According to r2SCAN, Cu2ZnPd (Fm-3m) has a density of 9.616 g/cc, a mean distance to the closest neighbouring atom of 2.559 angstrom, an a of 5.910 angstrom, an average distance between Zn and its 8 nearest neighbours of 2.559 angstrom and an average distance between Pd and its 8 nearest neighbours of 2.559 angstrom.
At the r2SCAN level, ZnCd₃Te₄ (R3m, rhombohedral) shows a density of 5.648 g/cc, a mean distance to the closest neighbouring atom of 2.766 angstrom, an a of 4.554 angstrom, a unit cell dimension c of 44.85 angstrom and an average Zn-site bond length (4 nearest neighbors) of 2.717 angstrom.
At the r2SCAN level, MgSc2Ga (Fm-3m) shows a density of 3.782 g/cc, a mean distance to the closest neighbouring atom of 2.971 angstrom, an a of 6.861 angstrom and an average Ga-site bond length (8 nearest neighbors) of 2.971 angstrom.
At the r2SCAN level, Ag₂Au₂Sn (Cm, monoclinic) shows a density of 13.03 g/cc, a mean distance to the closest neighbouring atom of 2.871 angstrom, an a of 9.249 angstrom, a b-axis length of 4.296 angstrom, a unit cell dimension c of 6.498 angstrom and a ∠(a, c) of the conventional cell of 134.0 deg.